Compound, Space group, Case, Theory, Remark, Result
amorphous SiO₂ surface with 4.1 OH nm⁻², -, "etch step (*O)2Si(OH)2 + HF(g) → (*O)2SiF(OH) + H2O(g) (HF replacing OH), initial first coordination shell of one Si: four O neighbors at 1.60, 1.63, 1.64, 1.64 Å, in-plane cell area 1.45 nm²", ωB97M-V//r²SCAN+rVV10, "not checked against measurements; one patch of a glass that a learned potential made; one site of one small amorphous model; the surface is metastable, as it has a lower form", E_ads before reaction (negative = bound) -0.70 eV
Cr at the bcc Mo Σ19 (116)[1-10] symmetric tilt boundary, -, 0.61 nm² per solute atom, RPBE, the same calculation in r2SCAN missed its lab check, "lowest segregation energy, referenced to a substitutional site in bulk Mo (negative values favour segregation) -0.86 eV"
the reaction NiCl2(g) + H2O(g) → Ni(s) + 1/2 O2(g) + 2 HCl(g), -, -, r²SCAN+rVV10//rev-vdW-DF2, "this method missed its lab check, putting depositions too far uphill", "reaction energy without zero-point or thermal corrections 1.41 eV; Δ_rG at 200 °C, p_i = 1 bar for every gas 1.11 eV; Δ_rG at 300 °C, p_i = 1 bar for every gas 1.09 eV; Δ_rG at 400 °C, p_i = 1 bar for every gas 1.06 eV"
wurtzite GaN, P63mc, "Mn on Ga's site next to a vacancy of N, net spin 4 μB at charge +3 and 3 μB at charge +2", HSE06, -, transition level ε(3+/2+) measured from the VBM 0.40 eV; transition level ε(3+/2+) measured down from the CBM 2.81 eV
oxygen vacancy close to the interface between amorphous SiO₂ and (-201) β-Ga₂O₃, -, "1.7 Å into the β-Ga2O3 from interface 1, total charge 0, reaction: the O vacancy + H2 → 2 H on its cations", r²SCAN + transition-state theory with a kT/h prefactor, one path at one site in one model; not checked against measurements, base-10 logarithm of the reverse rate constant (s⁻¹) including zero-point energy at 125 °C -11.5; base-10 logarithm of the reverse rate constant (s⁻¹) including zero-point energy at 400 °C -1.3
zinc-blende SiGe, F-43m, "interstitial vanadium (V, which isn't a vacancy), an ordered alloy, charge +2, spin 3/2, about Td symmetry, nucleus: V with 4 Si at 2.51 Å and 6 Ge at 2.81 to 2.82 Å, part of the defect and with the most spin", DD-PBE0 on HSE06 geometries, not checked against measurements, quadrupole coupling constant e²qQ/h for ⁵¹V 0.00 MHz
gas-phase reaction of IrCl₃ with Si₂H₆ giving the oxidative-addition product Ir(SiH₃)₂Cl₃, -, -, ωB97M-V//ωB97X-D3(BJ), this method missed its lab check on activation energies; strong spin-orbit coupling is left out, transition-state enthalpy relative to the separated reactants at 298 K for the triplet pathway -117.9 kJ/mol
bare GaSb(110), -, "etch step *SbH + HBr(g) → Br (on 1 Ga) + *SbH-H (HBr splitting its H-Br bond; once the site has reacted with 1 HBr), 1.58 nm² cell", r²SCAN+rVV10, not checked against measurements, adsorption energy E_ads before reaction (negative = exothermic) -0.75 eV; ΔE (separated reactants → product) -0.65 eV
Ga vacancy near the GaN(0001)/HfO₂ interface, -, "interface 1: Ga-polar GaN(0001) against HfO₂, site 6.1 Å into GaN with 4 N neighbours", r2SCAN, one site in one model; a metastable level in HSE06; the defect moves or rebonds away from this site; a broken-symmetry spin state; the same calculation in HSE06 missed its lab check, (+2/+1) charge transition level above the VBM of GaN 0.24 eV
CF₂ adsorbed on the graphite(0001) surface, -, "non-dissociative adsorption, θ = 0.77 nm⁻²", rev-vdW-DF2//r²SCAN+rVV10, not checked against measurements, E_ad (negative values indicate attraction to the surface) -0.19 eV
amorphous indium gallium oxide with an atomic In:Ga ratio of 3:1, -, hydroxyl's O at interstitial H (charge -1; with two electrons trapped on metals), HSE06 on r²SCAN geometries, such values missed their lab check; a learned potential made the glass; most sites may ionize in a larger cell; some sites aren't minima in HSE06; some sites include a lasting rearrangement of the glass; most sites are probably less stable than at charge +1, "mean magnitude of the ¹⁷O quadrupolar coupling constant C_Q over 32 sites 5.41 MHz; minimum absolute nuclear quadrupole coupling constant C_Q of oxygen-17 among 32 sites 1.40 MHz; largest absolute ¹⁷O quadrupole coupling constant C_Q among 32 sites 7.36 MHz; SD (1σ) of abs(C_Q) for ¹⁷O over 32 sites 1.29 MHz; ¹⁷O NQCC magnitude abs(C_Q), averaged over the 13 sites where it is bonded to 2 In 6.00 MHz; average magnitude of C_Q = e²qQ/h for ¹⁷O over the 5 sites with a bonding environment of 2 In and 1 Ga 5.85 MHz"
wurtzite AlN, P63mc, "Ir on Al's site, charge +1, spin 1/2, about C1 symmetry, nucleus: Al with 4 N at 1.88 to 1.92 Å, 3.23 Å from the atom with the most spin", HSE06, the isotropic part lacks core polarization, isotropic ²⁷Al HFCC 10.6 MHz; ²⁷Al dipolar hyperfine coupling b (A_∥ = a_iso + 2b) 0.92 MHz
β-phase ZrF₄(100) with a single added ZrF₄ unit, -, "reaction Zr* + 4 F* + 2 H2(g) → ZrH2F2(g) + 2 HF(g) at the added Zr atom (originally bonded to 6 F), surface area of 1.54 nm² per cell", r²SCAN+rVV10, this method missed its lab check on which materials etch, total reaction energy per atom removed 6.67 eV
a-In–Ga–Zn–O with cation ratio In:Ga:Zn = 1:2:1, -, "Ga atom (bonded to 4 O; 3.88 Å from the defect) at an O vacancy holding one H (charge +1; as H on metal; the missing O was bonded to 1 In and 2 Ga; nearest metals Ga at 1.8 Å, Ga at 2.2 Å, In at 3.3 Å, In at 3.4 Å and Ga at 3.5 Å)", HSE06 on r²SCAN geometries, such values missed their lab check; a learned potential made the glass, ⁷¹Ga quadrupole coupling constant (C_Q) -13.3 MHz
hydroxyl-covered monoclinic HfO₂(001) with a bridging OH density of 7.6 × 10¹⁴ cm⁻², -, "O atom (bonded to H and O; accepting an H bond from O, donating an H bond to O) of intact adsorbed H2O2, adsorption density 0.95 nm⁻²", r²SCAN ΔSCF on r²SCAN+rVV10 geometries, "its lab check passed, but had no case like this; less sure, as electrons probably drifted into a level that the hole pulls down", "O 1s core ionization energy (relative to the vacuum level of the surface with no adsorbate, calibrated using one experimental peak) 538.45 eV; O 1s core-level shift with respect to the substrate line 3.15 eV; O 1s final-state shift vs. the substrate line 0.84 eV"
Ga dangling bond back-bonded to three N atoms near the interface of SiO₂ on the polar faces of Al₀.₂₅Ga₀.₇₅N, -, "0.6 Å into the Al0.25Ga0.75N from interface 1, the metal face, (0001), of Al0.25Ga0.75N against SiO2, total charge 0, reaction: among the atoms of Ga• + H2S, a step that breaks Ga-O and S-H and forms Al-S, Ga-O and O-H", HISS, one path at one site in one model; not checked against measurements, reaction energy (negative = exothermic) -0.08 eV
"a 3-atom Zn cluster on Ru(0001), with a quarter layer of O in hcp hollows (2×2)", -, "lowest form found, unreacted with the surface", RPBE, the same calculation in r2SCAN+rVV10 missed its lab check, "cluster binding energy per atom vs. separated adatoms on the surface (positive = bound) 0.08 eV; adatom detachment energy (one atom, final state an isolated adatom) 0.07 eV; energy per atom above the bulk-metal reference 0.01 eV; E_b/n relative to isolated gas-phase atoms (positive = bound) 0.74 eV"
β-Ga₂O₃, "C2/m, monoclinic", "vacancy-Ca pair (V_O–Ca_Ga), O site with 3 Ga neighbours at a mean 1.91 Å and Ga site with 6 O neighbours at a mean 2.00 Å, magnetic moment 1 μ_B at q = +2 and 0 μ_B at q = +1, metastable configuration at q = +2", r2SCAN, one charge would lose its carrier to a band; from an extrapolated curve; such values missed their lab check, "E(q = +2, R_eq of q = +1) − E(q = +2, R_eq of q = +2) 0.36 eV; Huang–Rhys factor in charge state +2, starting from the geometry of charge state +1 6.2"
2H-WSe2, P63/mmc, "P on Se's site next to a vacancy of Se, 2H polytype, at the measured lattice, charge -1, C1 symmetry, local vibrational mode: the highest of 3", HSE06, -, harmonic frequency ω 382 cm^-1
amorphous indium zinc oxide with an atomic In:Zn ratio of 1:5, -, "O atom (neighbours Zn at 1.98 Å (which has 4 O), Zn at 2.01 Å (4 O), Zn at 2.02 Å (4 O), Zn at 2.14 Å (4 O), Zn at 2.24 Å (4 O); 2.37 Å from the defect) at an O vacancy (charge +2; the missing O was bonded to 4 Zn; nearest metals Zn at 1.7 Å, Zn at 2.4 Å, Zn at 2.7 Å, Zn at 2.9 Å and In at 3.1 Å), convolved with a 1 eV broadening function, energies calibrated on the observed peak of ZnO", r²SCAN with a full core hole, not checked against measurements; a learned potential made the glass; includes a lasting rearrangement of the glass, O K-edge absorption cross section at the 1st of 2 peaks 1.24 Mb; maximum cross-section σ_max of O K-edge absorption peak 2 of 2 0.47 Mb
sulfur-doped 2H-MoSe₂ (P63/mmc) at a doping concentration of 2.0×10²¹ cm⁻³ (6.25% of Se sites), -, "layered bulk, neutral dopants in a periodic supercell, undoped r2SCAN+rVV10 lattice parameters, without SOC", HSE06 on r²SCAN+rVV10 geometries, this method missed its lab check, calculated dopant-induced band-gap change ΔE_g between host-derived band edges 0.005 eV
bare W(110), -, "C atom (in C6H15NSi; bonded to 3 H and C; one of 3 alike) of reacted SiH3(NiPr2) (split into C6H16NSi (on W) and H (on W)), coverage 0.88 per nm²", RPBE ΔSCF on r²SCAN+rVV10 geometries, "not checked against measurements; other products may be lower; the hole is probably overscreened in this small cell; a charge-transfer final state, so the main line may lie higher", vacuum-referenced C 1s binding-energy shift (work function of the adsorbate-free surface added) vs. gas-phase SiH₃(NiPr₂) (C bonded to 3 H and C) -0.34 eV
rutile TiO₂, "P4₂/mnm, tetragonal", "vacancy-F pair (V_Ti–F_O), defect charge of -3", r2SCAN, -, Bader partial charge q on one titanium atom lying 4.5 Å from the defect center 2.30 e
"near-interfacial V_O in an amorphous HfO₂/In₂O₃ bilayer, both layers amorphous", -, "0.6 Å from interface 1 in a-In₂O₃, coordinated by 1 Hf and 2 In", HISS, one site in one model; one charge is only metastable; the glass itself may hold the carrier; a lower state of another sort isn't counted; a lower structure may be missing; the same calculation in HSE06 missed its lab check, (+2/+1) charge transition level above the VBM of amorphous In₂O₃ 3.47 eV